Simulation summary

Crystal  Case  Method  Remark  Result
clean Cu2O(111)  Br atom (bonded to Cu of the surface) of reacted HBr (split into Br (on Cu) and H (on O)), adsorbed at an areal density of 0.81/nm²  r²SCAN ΔSCF on r²SCAN+rVV10 geometries  its lab check passed, but had no case like this; another termination may be more stable; the surface is metastable, as it has a lower form; includes a rearrangement of the slab; other products may be lower  Br 3d5/2 core-level binding energy (CLBE, from the surface's pre-adsorption vacuum level, aligned to one measured peak) 73.53 eV
clean (001)-oriented C54 TiSi2 surface  Br atom (bonded to Ti of the surface; one of 2 alike) of reacted Br2 (split into 2 × Br (on Ti)), adsorbed at an areal density of 0.64/nm²  RPBE ΔSCF on r²SCAN+rVV10 geometries  its lab check passed, but had no case like this; the thin slab distorts; the surface is metastable, as it has a lower form; other products may be lower  BE(Br 3d5/2) relative to the Fermi edge with single-line experimental calibration 68.51 eV
p(2×2)-O/Ir(111) (0.25 ML, fcc hollow)  Br atom (in Br2Si; bonded to Si, and to Ir of the surface) of reacted SiBr4 (split into Br2Si (on Ir and O) and 2 × Br (on Ir)), adsorbed at an areal density of 0.98/nm²  r²SCAN ΔSCF on r²SCAN+rVV10 geometries  its lab check passed, but had no case like this; other products may be lower  BE(Br 3d5/2) relative to the Fermi edge with single-line experimental calibration 68.89 eV